Compound  System  Functional  Remark  Result
iridium thermal ALD on the Ir(111) surface by alternating Ir(acac)(CO)<sub>2</sub> and H<sub>2</sub>O<sub>2</sub> pulses  doses: 10 Pa for 2 s then 100 Pa for 10 s, with 5 s purges, acac: acetylacetonate  a mean-field microkinetic model on r2SCAN+rVV10//rev-vdW-DF2 (worse than guessing on published processes)  this model missed its lab check; the model has no sink for the precursor's carbon, so any that stays limits growth  lowest temperature of the ALD window (scanned from 50 to 400 °C) 175 °C
thermal ALD of Ru on Ru(0001) from Ru(cymene)(tmm), then O2, then CH3OH  doses: 10 Pa for 2 s then 100 Pa for 10 s then 100 Pa for 10 s, with 5 s purges, cymene: p-cymene, tmm: trimethylenemethane  a mean-field microkinetic model on rev-vdW-DF2 (worse than guessing on published processes)  this model missed its lab check; the model has no sink for the precursor's carbon, so any that stays limits growth; rests on which adsorbates are assumed to crowd each other; the precursor may go on decomposing, so the real window may end far lower; the film may be impure  lowest temperature of the ALD window (scanned from 50 to 400 °C) 175 °C
rhodium thermal ALD on the Rh(111) surface by alternating RhF<sub>6</sub> and HCOOH pulses  doses: 10 Pa for 2 s then 100 Pa for 10 s, with 5 s purges  a mean-field microkinetic model on r2SCAN+rVV10//rev-vdW-DF2 (worse than guessing on published processes)  this model missed its lab check; saturation is unsure, as dense layers rebuild the surface; the slab's lower magnetic state isn't used; the window has gaps; near this end, the outcome rests on a by-product's vapour pressure, which is very unsure; near this end, the cycles swing, perhaps falsely, and their mean is taken  lowest temperature of the ALD window (scanned from 50 to 400 °C) 150 °C
plasma-free ALD of Mo metal on Mo(110) by successive pulses of MoF<sub>5</sub>, NH<sub>3</sub> and H<sub>2</sub>  doses: 10 Pa for 2 s then 100 Pa for 10 s then 100 Pa for 10 s, with 5 s purges  a mean-field microkinetic model on RPBE//rev-vdW-DF2 (worse than guessing on published processes)  this model missed its lab check  lowest temperature of the ALD window (scanned from 50 to 400 °C) 250 °C; highest temperature of the ALD window (scanned from 50 to 400 °C) 400 °C